Calculated properties

crystal  case  theory  remark  result
H_i in a-Ga-Zn-O (Ga:Zn = 1:2)  avg. over sites  HSE06  a learned potential made the glass; not checked against measurements; in r2SCAN it would probably ionise first at some sites; a larger cell would probably lower r2SCAN's barrier at some sites  minimum barrier for a single hop converting M–H to hydroxyl, q = -1 1.33 eV
V_O–2H complex in low-density a-InGaZnO$_4$ (5.53 g/cm³)  avg. over sites  DD-PBE0  a learned potential made the glass; not checked against measurements  lowest barrier for a single H hop between metal atoms, charge state 0 0.86 eV; min. single-hop barrier (2 metal-bound H → H$_2$, charge 0) 1.57 eV; minimum single-hop activation energy for 2 M–H → M–H + OH (q = 0) 1.73 eV
interstitial H$_2$ in amorphous In-Ga-O (In:Ga = 2:1)  mean over near-void sites  DD-PBE0  a learned potential made the glass; not checked against measurements  minimum activation energy for one-step splitting of H$_2$ into one metal-bonded H and one OH group at charge 0 0.73 eV; lowest E$_m$ (single H$_2$ hop, q = 0) 1.19 eV
interstitial H in amorphous In-Ga-Zn oxide (In:Ga:Zn = 1:3:2)  mean over 3 sites with 1 Ga around the site  HSE06  a learned potential made the glass; not checked against measurements; in r2SCAN it would probably ionise first at some sites; a larger cell would probably lower r2SCAN's barrier at some sites  minimum barrier for a single hop converting M–H to hydroxyl, q = -1 1.17 eV
H_i in a-In-Zn-O (In:Zn = 5:1)  6-site average, hydroxyl O surrounded by 2 In and 1 Zn  HSE06  a learned potential made the glass; not checked against measurements  lowest single-hop barrier for proton transfer to another O, charge +1 0.64 eV
H_i in a-In-Ga-O (In:Ga = 1:5)  avg. over sites  HISS  a learned potential made the glass; not checked against measurements; a larger cell would probably lower r2SCAN's barrier at some sites  minimum barrier for a single hop converting M–H to hydroxyl, q = -1 1.44 eV
hydrogen interstitial (H_i) in a-In-Ga-Zn-O with In:Ga:Zn = 1:4:1  avg. over sites  HSE06 (relaxed in HSE06)  a learned potential made the glass; not checked against measurements; in r2SCAN it would probably ionise first at some sites  lowest barrier for a single H hop between metal atoms, charge state -1 0.90 eV
V_O defect in amorphous In-Zn oxide, In/Zn = 2/1  avg. over sites  HSE06 (relaxed in HSE06)  a learned potential made the glass; not checked against measurements  lowest single-hop barrier, charge +2, vacancy moving 0.63 eV
doubly H-occupied O vacancy in amorphous gallium zinc oxide (Ga/Zn = 2/1)  avg. over sites  DD-PBE0  a learned potential made the glass; not checked against measurements  lowest barrier for a single H hop between metal atoms, charge state 0 0.87 eV; min. single-hop barrier (2 metal-bound H → H$_2$, charge 0) 1.48 eV; minimum single-hop activation energy for 2 M–H → M–H + OH (q = 0) 1.87 eV
interstitial H in amorphous In-Ga-Zn oxide (In:Ga:Zn = 5:1:6)  mean over sites  HSE06  a learned potential made the glass; not checked against measurements; in r2SCAN it would probably ionise first at some sites  lowest barrier for a single H hop between metal atoms, charge state -1 0.80 eV
interstitial H in amorphous In-Ga oxide (In:Ga = 3:1)  mean over sites  r²SCAN  a learned potential made the glass; not checked against measurements; in r2SCAN it would probably ionise first at some sites  lowest barrier for a single H hop between metal atoms, charge state -1 0.73 eV
O vacancy holding two H in amorphous In-Ga-Zn oxide (In:Ga:Zn = 4:2:3)  avg. over sites  DD-PBE0  a learned potential made the glass; not checked against measurements; in r2SCAN it would probably ionise first at some sites; a larger cell would probably lower r2SCAN's barrier at most sites  min. single-hop barrier (2 metal-bound H → H$_2$, charge 0) 1.51 eV